PrFeSi (P4/nmm): calculated and measured properties

Lattice constant a: calculated: PBEsol 3.987 Å | experiment: 4.072 Å (PbFCl type)
Lattice constant c: calculated: PBEsol 6.591 Å | experiment: 6.927 Å (PbFCl type)